crystal, case, method, remark, pKa value at 25 °C, standard reaction free energy ΔG° at 25 °C [kJ mol⁻¹]
ionization of aqueous C4H7NO4 to C4H6NO4⁻ and H⁺, "ligand, in any protonation state: iminodiacetate", ωB97M-V/SMD//B3LYP-D4 with no outer waters and a literature proton hydration energy, this method missed its lab check; the method's mean absolute error on like measurements is 3.0 log units, 1.9, 10.8